formula & symmetry & system & theory & result \\
\hline
Ge2TeS3 & C2 & -0.5% uniaxial strain along [010] & HSE06 hybrid DFT & theoretical direct band gap 2.759 eV; median optical transition energy 6.157 eV \\
In2Al3P3S3 & Pmm2, no. 25 & - & r2SCAN meta-GGA & theoretical bandgap 1.79 eV \\